Calculated properties

| compound | space group | experimental value | method | result |
|---|---|---|---|---|
| Na2MgPb | P63/mmc | - | r2SCAN meta-GGA | volumetric mass density 4.05 g/cm3; E_coh 1.92 eV/atom; Fermi-level density of states 0.02 per eV per atom |
| VWB | Pnma, no. 62 | - | r2SCAN meta-GGA | volumetric mass density 12.13 g/cm3; E_hull (compound itself excluded from the hull) 82 meV atom⁻¹; E_coh 6.81 eV/atom; Fermi-level density of states 0.30 per eV per atom |
| AgFeBr4 | I-4 | - | r2SCAN+rVV10 | volumetric mass density 4.41 g/cm3; E_hull (compound itself excluded from the hull) 2 meV atom⁻¹; E_coh 2.93 eV/atom |
| BPS₄ (boron thiophosphate) | I222, no. 23 | density = 1.98 g/cm³ (α, orthorhombic, experimental, not X-ray) | r2SCAN meta-GGA | volumetric mass density 1.98 g/cm3; E_coh 3.93 eV/atom |